{"compound": "La2FeAlO6", "space_group": "Fm-3m", "system": "P = 3 GPa", "method": "GGA-PBEsol", "remark": "doubtful: the cells may be in different spin or electronic states, so their differences needn't come from the stated change", "density of states within about 0.2 eV of the Fermi level [states/eV per atom]": 0.704, "spin polarisation near the Fermi level [%]": -22.92, "largest spin moment on one atom [μB]": 2.652}
{"compound": "NiAs-type CrTe", "space_group": "P63/mmc", "system": "-3% biaxial strain in the (0001) plane, other dimensions held", "method": "r²SCAN", "density of states within about 0.2 eV of the Fermi level [states/eV per atom]": 0.527, "mean Fermi velocity [10⁵ m/s]": 4.296, "spin polarisation near the Fermi level [%]": 39.22, "largest spin moment on one atom [μB]": 3.606, "measured": "unstrained CrTe (NiAs type, P63/mmc): ordered moment = 2.45 μB (for Cr)"}
{"compound": "CsCl-type HfPt", "method": "WC", "density of states within about 0.2 eV of the Fermi level [states/eV per atom]": 0.779, "mean Fermi velocity [10⁵ m/s]": 6.473}
{"compound": "KCaWNbO6", "space_group": "F-43m", "method": "RPBE", "density of states within about 0.2 eV of the Fermi level [states/eV per atom]": 0.237}
{"compound": "CeLiBi", "space_group": "F-43m", "method": "GGA-PBEsol", "density of states within about 0.2 eV of the Fermi level [states/eV per atom]": 2.679, "mean Fermi velocity [10⁵ m/s]": 1.005, "spin polarisation near the Fermi level [%]": 79.41, "largest spin moment on one atom [μB]": 1.055}
{"compound": "Ta6GaPb", "space_group": "Pm-3", "method": "WC", "density of states within about 0.2 eV of the Fermi level [states/eV per atom]": 1.357}
{"compound": "ScB3N4", "space_group": "Imm2", "method": "r²SCAN", "density of states within about 0.2 eV of the Fermi level [states/eV per atom]": 0.074}
{"compound": "GeCSi6", "space_group": "R3", "method": "GGA-PBEsol", "density of states within about 0.2 eV of the Fermi level [states/eV per atom]": 0.131}
{"compound": "TiNb2N3", "space_group": "Immm", "method": "GGA-PBE", "density of states within about 0.2 eV of the Fermi level [states/eV per atom]": 0.449}
{"compound": "FeCo2Pd", "space_group": "P4mm", "method": "GGA-PBEsol", "density of states within about 0.2 eV of the Fermi level [states/eV per atom]": 0.865, "mean Fermi velocity [10⁵ m/s]": 3.347, "spin polarisation near the Fermi level [%]": -61.59, "largest spin moment on one atom [μB]": 2.834}
{"compound": "Cd5SSe2Te2", "space_group": "R3m", "method": "GGA-PBEsol", "density of states within about 0.2 eV of the Fermi level [states/eV per atom]": 0.232}
{"compound": "delta′-niobium(III) nitride", "method": "DFT-LDA", "density of states within about 0.2 eV of the Fermi level [states/eV per atom]": 0.198, "mean Fermi velocity [10⁵ m/s]": 4.908}
{"compound": "TiPtSe2Te2", "space_group": "Pm", "method": "PBE+D3(BJ)", "remark": "doubtful", "density of states within about 0.2 eV of the Fermi level [states/eV per atom]": 0.202}
{"compound": "Mn3WP2As2", "space_group": "Pm", "method": "DFT-LDA", "density of states within about 0.2 eV of the Fermi level [states/eV per atom]": 0.705, "spin polarisation near the Fermi level [%]": -7.74, "largest spin moment on one atom [μB]": 1.755}
{"compound": "L10 AuAg", "space_group": "P4/mmm", "system": "+1% biaxial strain in the (100) plane", "method": "revTPSS", "density of states within about 0.2 eV of the Fermi level [states/eV per atom]": 0.252, "mean Fermi velocity [10⁵ m/s]": 11.45}
{"compound": "bct elemental tin", "space_group": "I4/mmm", "system": "ε = -3.6% along [100], all other strain components zero", "method": "GGA-PBEsol", "density of states within about 0.2 eV of the Fermi level [states/eV per atom]": 0.524, "mean Fermi velocity [10⁵ m/s]": 15.55, "uniaxial stress, positive in tension [GPa]": -2.697}